Computed values

Within r2SCAN, an iodine dopant on a selenium site (next to 1 Sb and 2 Y) in YK$_{2}$SbSe$_{4}$ (space group P2/m) (1-in-16 replacement) is found to have a lattice constant a of 7.364 Å, a lattice constant b of 4.325 Å, a lattice constant c of 7.966 Å, a mean distance from the doped site to its 3 nearest neighbours of 3.258 Å and a change in volume per atom of 3.101 %.
A gallium dopant on a copper site (site 3 of 3) in ZnCu$_{5}$Pt$_{2}$ (space group Pbam) (1-in-20 replacement) was studied in PBEsol, where its lattice constant a equals 5.242 Å, its lattice constant b equals 10.48 Å, its lattice constant c equals 3.664 Å, its mean distance from the doped site to its 12 nearest neighbours equals 2.627 Å and its change in volume per atom equals 0.618 %.